| formula | space group | case | theory | calculated minimum direct band gap [eV] |
|---|---|---|---|---|
| monoclinic SeTe7W4 | Cm | uniaxial strain ∥ [001]: -0.8% | DFT (r2SCAN) | 1.020 |